{"compound": "bare (100) face of TiN", "system": "reaction SiMe2(C2H4CF3)(NMe2) → SiMe2(C2H4CF3)* + NMe2* (SiMe2(C2H4CF3)(NMe2) = (dimethylamino)dimethyl(3,3,3-trifluoropropyl)silane), 1.16 nm² periodic slab, gas held at 10 Pa", "method": "transition-state theory on rev-vdW-DF2//r²SCAN+rVV10", "remark": "this method missed its lab check on sticking probabilities; with estimated vibrations", "decadic logarithm of the rate coefficient in s⁻¹ for reaction out of the adsorbed state at 250 °C": 1.4}
{"compound": "clean W(110)", "system": "reaction Hf(NEtMe)4 → C12H31HfN4* + H* (by C-H scission; Hf(NEtMe)4 = tetrakis(ethylmethylamido)hafnium) at a full inhibitor layer of butanethiol (bound by BuSH → C4H9S* + ½ H2; 6.1 per nm²), less one molecule per cell,, 1.48 nm² periodic slab, gas held at 10 Pa", "method": "transition-state theory on rev-vdW-DF2//r²SCAN+rVV10", "remark": "not checked against measurements; a higher saddle may lie on the way; assumes that the H is carried off; the reference layer relaxed to a lower form; with estimated vibrations", "log10 of the site-normalized net reaction rate in s⁻¹ at 150 °C, with competing channels neglected": -29.9, "log10 of the site-normalized net reaction rate in s⁻¹ at 250 °C, with competing channels neglected": -25.6, "log10 of the site-normalized net reaction rate in s⁻¹ at 350 °C, with competing channels neglected": -22.6}
{"compound": "a-HfO2 with a surface OH coverage of 6.7 per nm²", "system": "reaction O-[C3H9Si]* + HfCp(OMe)3 → O-Hf(C5H5)(OMe)2* + [C3H9Si]OMe (HfCp(OMe)3 = (cyclopentadienyl)trimethoxohafnium) at a full inhibitor layer of (dimethylamino)trimethylsilane (bound by SiMe3(NMe2) + H* → SiC3H9* + C2H7N; 2.5 per nm²), simulation cell cross-section 1.19 nm²", "method": "r²SCAN+rVV10", "remark": "not checked against measurements; from a constrained structure, not a true saddle; one patch of a glass that a learned potential made", "transition-state energy relative to the separated reactants [eV]": 0.30, "surface reaction barrier starting from the adsorbed state [eV]": 1.20}
{"compound": "clean Ru(0001)", "system": "reaction RuO4 → RuO4* (between the inhibitors) at a full inhibitor layer of 1-hexyne (bound by BuCCH → C6H9* + ½ H2; 6.3 per nm²), less one molecule per cell,, simulation cell cross-section 1.57 nm²", "method": "rev-vdW-DF2//r²SCAN+rVV10", "remark": "not checked against measurements; the adsorbed precursor is ionized, so this holds only at about one per cell; the top may be a constrained point on the way into the layer", "surface reaction barrier starting from the adsorbed state [eV]": 0.34}
{"compound": "amorphous SiO2 with 4.1 OH per nm²", "system": "reaction C10H23OSi* + H* → C10H24OSi at a full inhibitor layer of (dimethylamino)dimethyl(octyl)silane (bound by SiMe2(nOct)(NMe2) + H* → SiC10H23* + C2H7N; 2.8 per nm²), 1.45 nm² cell", "method": "transition-state theory on r²SCAN+rVV10", "remark": "this method missed its lab check on layers' densities and losses; a higher saddle may lie on the way; an unconfirmed saddle; one patch of a glass that a learned potential made; the slab has a lower form; with estimated vibrations", "Arrhenius parameter E_a for the forward rate constant at 250 °C [eV]": 1.82, "log10 of the forward-reaction A-factor (in 1/s) at 250 °C": 13.5, "log10(k_f/s⁻¹) at 250 °C": -4.1, "log10 of the reverse rate constant in s⁻¹ at 250 °C": 12.6}
{"compound": "bare Cu(111)", "system": "reaction HfCp(OMe)3 → Hf(OMe)3* + C5H5* (HfCp(OMe)3 = (cyclopentadienyl)trimethoxohafnium) at a full inhibitor layer of aniline (bound by aniline → C6H6N* + ½ H2; 5.4 per nm²), less one molecule per cell,, 1.48 nm² cell", "method": "r²SCAN+rVV10", "remark": "not checked against measurements", "reaction energy from the separated reactants to the adsorbed products [eV]": 0.58}